First-principles data

At the DFT-PBEsol level, RhCo4 [I4/m] shows a ρ_calc of 10.05 g/cm3, an average nearest-neighbor distance ⟨dNN⟩ of 2.454 Å, a lattice constant a of 5.616 Å, a lattice constant c of 3.547 Å and an avg. NN distance at the Rh site (12 neighbors) of 2.523 Å.